Crystal & Symmetry & Functional & Result \\
\hline
NaBaCrH6 & #216 & r²SCAN & Cr–H nearest-neighbor distance 1.72 angstrom; Ba–H nearest-neighbor distance 2.77 angstrom; Na–H nearest-neighbor distance 2.77 angstrom \\
BaSrAl2Ge2 & P-3m1 & r²SCAN & Al–Ge nearest-neighbor distance 2.49 angstrom; Sr–Ge nearest-neighbor distance 3.39 angstrom; Ba–Al nearest-neighbor distance 3.55 angstrom \\